Task: estimate the r²SCAN+rVV10 result for rhombohedral La₈As₃TeSe₄ (R3̄m, no. 166).
Answer: Se 4p-band center vs. EF (occupied states) -4.26 eV

Q: What does r²SCAN give for BaYMn2S5 (P4/mmm)?
A: The S 3p-band center vs. EF (occupied states) is -3.05 eV.